Computed values

pristine AlN(10-10), ordered monolayer of the phosphonic acid C2H7O3P (R-PO(OH)2 → RPO3H* + H*, R = ethyl, H* on a surface anion) / BEEF-vdW on rev-vdW-DF2 geometries (remark: not checked against measurements; a small difference, which magnifies errors; at one density or more, protons moved, so the layer isn't quite the equation's product; at one density or more, the molecules pull a cation off the surface, and may etch it) / ΔE per added molecule (3.24 → 4.32 molecules/nm², ΔE < 0 favorable) -2.5 eV
a shorted capacitor of wurtzite Al0.67Sc0.33N (0001) on Mo(110) and under Al(111), 8 cation planes thick, ordered alloy with zigzag chains of the rarer cation, bcc Mo and fcc Al strained to fit the film, abrupt single-domain model, polarized away from the top interface / TASK on r²SCAN+rVV10 geometries (remark: not checked against measurements; an electrode reconstructed) / out-of-plane E-field in the film (negative if depolarizing) 2.8 MV/cm
diamond cubic Si (Fd-3m), substitutional Ge complexed with substitutional Se (Ge<sub>Si</sub>–Se<sub>Si</sub>), charge +1, spin 1/2, about C3v symmetry, nucleus: Si with 4 Si at 2.35 to 2.36 Å, 7.93 Å from the atom with the most spin, mean of 3 alike / r²SCAN on HSE06 geometries (remark: probably depends on the cell's size) / local spin population from Voronoi analysis 0.009 electrons
rutile (TiO<sub>2</sub>), Ir incorporated on the Ti sublattice (Ir<sub>Ti</sub>), net spin 2 μB at charge +3 and 3 μB at charge +2 / DD-r²SCAN (remark: the spin is unsure; depends on the cell's size; such barriers missed their lab check, and real ones can be far lower) / classical activation energy for electron capture at charge +3, from the CC diagram 2.28 eV